Calculated properties

formula & case & method & remark & total energy relative to the wurtzite structure [meV per formula unit] \\
\hline
rock salt GaN with Y on 50% of the cation sites & stress-free, one quasi-random Ga24Y24N48 cell & LDA & the same calculation in r2SCAN+rVV10 missed its lab check & 209.2 \\